First-principles data

compound, space group, case, method, defect formation enthalpy ΔH_f [eV]
CaPd₆In₆, "C2/m, No. 12", "V(Pd)× defect (site 2 of 2), relative to the pure elements, supercell of 26 atoms", DFT-PBEsol, 1.61